| Crystal | Symmetry | Case | Theory | Remark | Result |
|---|---|---|---|---|---|
| β-Si3N4(0001) with 6.0 NH2 and 6.0 NH per nm² | - | etch step (*N)2HfF2 + HF(g) + H2O(g) → (*N)HfF3 + *NH + H2O(g) (HF breaking the Hf-N back bond, with H2O as the proton's relay; once the site has reacted with 1 HF; Hf in place of the reacting Si atom; the site also has a dative bond to *NH; the site also has a dative bond to *NH2), 1.50 nm² cell | r²SCAN+rVV10 | a proton is already shared or passed in the adsorbed state | change in zero-point energy on co-adsorption of the two molecules before they react 0.22 eV |
| 3-atom W cluster on the bare m-ZrO2(-111) surface | - | unreacted with the surface | rev-vdW-DF2 | the same calculation in r2SCAN+rVV10 missed its lab check; rests on an intact structure that is metastable against reacting with the surface | energy change on going from the flat-lying to the heaped or upright form 0.38 eV |
| clean Cu(111) surface | - | surface Cu atom (bonded to H and 9 Cu, and to C of the adsorbate; 0.4 Å above the adsorbate-free surface's top heavy atom) beside the adsorbed product of the step C5H5* → C5H4* + H* (earlier: Cp is adsorbed alone), coverage 1.14 per nm² | PBEsol ΔSCF on r²SCAN+rVV10 geometries | its lab check passed, but had no case like this; the product may have lower forms | binding energy of the Cu 2p3/2 photoemission line (zero at the Fermi level, calibrated using one measured line) 932.63 eV; ΔBE(Cu 2p3/2) vs. the substrate peak -0.18 eV |
| free-standing HfO2 slab (parent phase: polar orthorhombic Pca21, orientation: (011), cation layers: 8) | - | polar axis c, 1×2 cell, with 1 × (OH⁻ added on the positive face and H⁺ added on the negative face) per 74 Å² cell | one-shot HSE06 on r²SCAN+rVV10 orbitals and geometries | not checked against measurements; includes the effect of the field from its faces' net charge; the bare film is only metastable | total-energy change per pair of compensating surface charges, relative to the bare film, with H2O consumed (negative if favored) -3.432 eV |
| glassy Ga2O3 | - | Ga atom (with a share of the trapped electrons; neighbours O at 1.88, 1.91 and 1.94 Å; nearest metal Ga at 2.50 Å; 1.63 Å from the defect) at an O vacancy (charge 0; the missing O was bonded to 3 Ga; nearest metals Ga at 1.5 Å, Ga at 1.6 Å, Ga at 2.1 Å, Ga at 3.2 Å and Ga at 3.4 Å) | HSE06 on r²SCAN geometries | such values missed their lab check; a learned potential made the glass | ⁷¹Ga quadrupole coupling C_Q (eQV_zz/h) -14.4 MHz; quadrupolar asymmetry parameter ηQ 0.68 |
| SiO2 on the (001) surface of Si0.5Ge0.5 constrained in plane to the silicon lattice | - | interstitial H (charge -1; 1.0 Å into the amorphous SiO2 from the interface; nearest its centre are H at 0.0 Å, Si at 1.5 Å and O at 2.5 Å) in a stack | PBEsol on HSE06 geometries | atoms' shifts narrowly missed their lab check; one small model of the interface; the alloy is an ordered stand-in; includes a wider rearrangement of the stack; atoms move off their sites | initial-state O 1s BE with the defect minus that without it, for one atom 3.7 Å from the defect center -0.26 eV; initial-state Ge 2p BE with the defect minus that without it, for one atom 3.8 Å from the defect center -0.28 eV; initial-state Si 2p BE with the defect minus that without it, for one atom 3.8 Å from the defect center 0.04 eV |
| amorphous In-Zn mixed oxide with a molar In-to-Zn ratio of 1:5 | - | Zn atom (bonded to 4 O at 1.96 to 2.06 Å) (the lower in coupling of 2 such), defect-free, quenched sample 4 | LAK on r²SCAN geometries | such values missed their lab check; a learned potential made the glass | C_Q(⁶⁷Zn) 35.0 MHz |
| sapphire (Al2O3) | - | Cl_{O}–Zn_{Al} complex, charge +1, spin 1/2, about C1 symmetry, nucleus: O with 3 Al at 1.87 to 2.03 Å, with the most spin | HSE06 hybrid DFT | - | ¹⁷O HFC principal value Aii (lowest in magnitude) 63.1 MHz; ¹⁷O principal hyperfine coupling constant (middle by magnitude) 63.5 MHz; ¹⁷O A-tensor eigenvalue of largest magnitude -284 MHz; core correction A1c to the ¹⁷O Fermi-contact hyperfine coupling 97.8 MHz |
| AlN | - | Ga_{Al}–N_{i} complex, charge +3 | r2SCAN meta-GGA | - | mean QTAIM charge q(Al) of 3 atoms 3.8 Å from the centre of the defect 2.41 e; Bader atomic charge at a single N site (distance to defect centre: 5.1 Å) -2.45 e |
| diamond (C) | - | S_{C}–H_{i} complex, charge 0, Cs symmetry, local vibrational mode: the 2nd highest of 3, a bend or wag of H across its bond to S | PBEsol at r²SCAN's lattice | - | harmonic wavenumber 1956 cm⁻¹ |
| sinoite (Si2N2O) | - | F_{O}–N_{O} complex, in its lowest form at each charge | r2SCAN meta-GGA | the supercell may bias an open shell's anisotropy; not checked against measurements | change in formation energy per unit tensile biaxial strain in the (001) plane for charge state +1 with the Fermi level at the valence band maximum -26 meV/%; strain sensitivity of the charged-state formation energy at the VBM, q = +1, uniaxial tensile stress along [100], signed per unit tensile strain 22 meV/% |
| wurtzite GaN | P63mc | Zn on Ga's site next to a vacancy of Ga, net spin 1 μB at charge +1 and 0 μB at charge 0 | DD-r²SCAN | the same atoms are lower as another defect; the carrier changes its orbital on the way; such barriers missed their lab check, and real ones can be far lower | ΔEb for electron capture, q = +1 (classical, from potential energy curves along the configuration coordinate) 0.92 eV; Marcus barrier for conduction-band electron capture by the +1 charge state 1.01 eV; Eb (Marcus), hole capture, q = 0 0.21 eV |
| In2O3:Re (Ia-3, [Re] = 9.5×10²⁰ cm⁻³, 3.12% of In sites) | - | periodic array of neutral dopants, site beside 6 O, at the undoped r2SCAN lattice, site symmetry -3, no spin-orbit coupling | LAK on r²SCAN geometries | not checked against measurements | εF − εc for the undoped host with a jellium background at matched electron concentration 1.174 eV |
| clean Co(0001) surface | - | S atom (bonded to 3 O and C) of intact adsorbed MeSO3H, coverage 1.19 per nm² | PBEsol ΔSCF on r²SCAN+rVV10 geometries | not checked against measurements; at best metastable, as a reacted form is lower | core-level S 2p3/2 binding-energy shift (relative to S bonded to 3 O and C in gaseous MeSO3H, after adding the adsorbate-free surface's work function) -1.34 eV |
| Si dangling bond back-bonded to two O and one Ge near the SiO2/Ge(001) interface | - | 1.1 Å into the amorphous SiO2 from interface 2, total charge 0, reaction: Si• + H2 → Si-H + H | r²SCAN+rVV10 + transition-state theory with a kT/h prefactor | one path at one site in one model; the bonds that change differ from those named; the released atom ends up bonded, not free; an end point may not be fully relaxed; the path dips below its start; the same calculation in HSE06 missed its lab check | log10 kf (kf in s⁻¹, ZPE-corrected) at 125 °C -6.9; log10 kf (kf in s⁻¹, ZPE-corrected) at 400 °C 1.5 |
| [Sb(C6H4O2)(OH)4]⁻ dissolved in water | - | octahedral, singlet, ligand bound by 2 phenolic O; ligand, in any protonation state: catecholate | ωB97M-V/SMD//B3LYP-D4 with no outer waters | - | IAO partial charge of Sb 2.38 e; summed intrinsic-atomic-orbital charge over the catecholate ligand -1.21 e; IAO charge per coordinated OH group (avg.) -0.54 e; intrinsic atomic orbital (IAO) charge of the most positive hydrogen 0.401 e |